{"formula": "HfZrO4 (HZO)", "sg": "#4", "case": "Na dopant on a Zr site (NaZr), an ordered alloy", "xc": "HSE06", "remark": "this charge state isn't settled", "d_min(Na–O), q = +1 [Å]": 2.08, "distance of the Na atom from the lattice site, charge +1 [Å]": 0.33, "d_min(Na–O), q = 0 [Å]": 2.07, "distance of the Na atom from the lattice site, charge 0 [Å]": 0.29, "d_min(Na–O), q = -1 [Å]": 2.08, "distance of the Na atom from the lattice site, charge -1 [Å]": 0.25}
{"formula": "ferroelectric lithium tantalate", "case": "Na interstitial defect (Na_i)", "xc": "DD-RSH-CAM", "remark": "this charge state isn't settled", "d_min(Na–O), q = +1 [Å]": 2.16, "d_min(Na–O), q = 0 [Å]": 2.15}
{"formula": "Pb2ZrTiO6 (PZT 50/50)", "sg": "#160", "case": "Na dopant on a Ti site (NaTi)", "xc": "HSE06", "remark": "this charge state isn't settled", "d_min(Na–O), q = +2 [Å]": 2.14, "distance of the Na atom from the lattice site, charge +2 [Å]": 0.21, "d_min(Na–O), q = +1 [Å]": 2.16, "distance of the Na atom from the lattice site, charge +1 [Å]": 0.14, "d_min(Na–O), q = -3 [Å]": 2.15, "distance of the Na atom from the lattice site, charge -3 [Å]": 0.07}
{"formula": "ferroelectric lithium niobate", "sg": "#161", "case": "Na dopant on a Nb site (NaNb)", "xc": "DD-RSH-CAM", "remark": "this charge state isn't settled", "d_min(Na–O), q = +4 [Å]": 2.13, "distance of the Na atom from the lattice site, charge +4 [Å]": 1.17, "d_min(Na–O), q = +3 [Å]": 2.09, "distance of the Na atom from the lattice site, charge +3 [Å]": 0.78, "d_min(Na–O), q = +1 [Å]": 2.06, "distance of the Na atom from the lattice site, charge +1 [Å]": 0.62}